{"formula": "sulvanite-type copper niobium selenide", "xc": "r²SCAN", "V/N [A^3/atom]": 22.7}
{"formula": "Mg2RhZn3", "sg": "R-3m", "xc": "r²SCAN", "E_form [eV/atom]": -0.40}